Computed values

| Compound | Space group | Method | Site magnetic moment (max.) [μ_B] | Magnetization [T] | Energy change from FM to the most stable non-FM ordering [meV per magnetic atom] |
|---|---|---|---|---|---|
| HgFe₂S₄ | P4̄2m | DFT (r2SCAN) | 3.42 | 0.00 | -485 |